Calculated properties

1. α-cristobalite SiO2(101) surface with a single-silanol density of 4.9 nm⁻², reaction O-H* + Mo(PhEt)2 → O-Mo(PhEt)(PhEt·H)* (Mo(PhEt)2 = bis(ethylbenzene)molybdenum), 1.63 nm² cell: r²SCAN+rVV10 d_H-C (new bond, product state) 1.09 angstrom, d_Mo-O (new bond, product state) 2.15 angstrom
2. aminated monoclinic HfO2(001), with 3.8 bridging NH2 and 3.8 bridging OH per nm², HfCl4 adsorbed on a full inhibitor layer of aniline (bound by aniline + NH2* → C6H6N* + NH3; 3.8 per nm²), 1.06 nm² cell: r²SCAN+rVV10 (remark: the slab has a lower form) minimum interatomic distance between Hf of the adsorbed molecule and C of the inhibitor layer 2.61 angstrom, shortest distance from the molecule's Cl to the surface's Hf 2.79 angstrom, precursor Hf height above the top non-hydrogen atom of the undisturbed layer -0.9 angstrom, Bader net charge of the adsorbate -0.21 e